Calculated properties

## AuAgPt2Zr8 (space group I4/mmm)
HSE06 results
computed band gap: 0.00 eV

## SnZr2 (space group I4/mmm)
PET-OMAD-S (machine-learned potential) results
bulk modulus B: 102 GPa